Computed values

We ran PBE+D3(BJ) on an isolated sheet of 4H-tin disulfide (2 layers) and found that its cleaving energy is 0.33 J/m².
We ran GGA-PBE on monoclinic ScInSi2O7 [C2, #5] and found that its volume per atom is 12.1 Å3/atom.
We ran GGA-PBEsol on a (0 1 0)-oriented orthorhombic GeSiO4 surface [Cmmm, #65] (6.1 Å film) and found that its CBM depth below vacuum is 5.59 eV.
We ran LAK on an Y-on-Ca substitution (Y(Ca)) (next to 1 Ca, 12 Mg and 3 Sr) in trigonal SrCa3Mg8 [P3m1, #156] (1 in 9) and found that its electronic density of states near the Fermi level (within about 0.4 eV) is 0.619 states/eV per atom.
We ran GGA-PBE on a (0 0 1)-oriented monoclinic hafnium titanate surface [P2/c, #13] (5.1 Å film) and found that its ionization energy is 6.74 eV.
We ran PET-OMAD-S+D3(BJ) (machine-learned potential) on a (0001)-oriented rhombohedral rhodium(III) sulfide surface [R-3c, #167] (7.9 Å film) and found that its surface formation energy is 1.80 J/m².
When orthorhombic silicon disulfide is calculated with PBE+D3(BJ), the formation energy per atom is -0.73 eV/atom. Experimentally, it has a formation enthalpy of -250.6 kJ/mol, or -0.8658 eV/atom (298 K).
When the (010) surface of Ga3AlAs4 [Cm] (7.9 Å film) is calculated with PBE0@PBE, the calculated Eg^dir is 2.990 eV. Measurements on Ga0.75Al0.25As (alloy, F-43m) find a band gap of 1.81 eV (film, 300 K, direct, reflectivity).
When a (11-20)-oriented film of ScAlN2 (about 8 Å thick ({110} on the underlying cubic axes)) is calculated with HSE, the calculated Eg is 1.74 eV.
We ran GGA-PBE on the (001) surface of alpha-MnS [Fm-3m] (15.3 Å film) (remark: not the ground state) and found that its surface formation energy is 0.34 J/m².
We ran r²SCAN on a (0001)-oriented hexagonal diamond tin surface (3.8 Å film, hydrogen-capped) and found that its CBM depth below vacuum is 4.14 eV.
We ran GGA-PBE on a (0 1 0)-oriented orthorhombic PdNiGe surface [Amm2, #38] (5.5 Å film) and found that its surface formation energy is 1.50 J/m².
When an isolated sheet of monoclinic BiSbS3 [Cm, #8] (2 layers) is calculated with LDA (remark: doubtful), the CBM depth below vacuum is 5.63 eV.
When cubic perovskite cesium cadmium bromide [Pm-3m, #221] is calculated with rSCAN (remark: doubtful), the harmonic average of the effective mass of holes over crystal directions is 1.242 m0.
We ran LAK on a neutral F interstitial in LiBaF3 [Pm-3m] (40-atom cell, from the pure elements) (remark: doubtful: it includes the strain energy of another functional's geometry) and found that its ΔEf is 1.61 eV.
When the (11-20) surface of wurtzite BeSe [P63mc] (7.3 Å film) is calculated with rSCAN (remark: doubtful: it includes the strain energy of another functional's geometry), the surface formation energy is 0.48 J/m².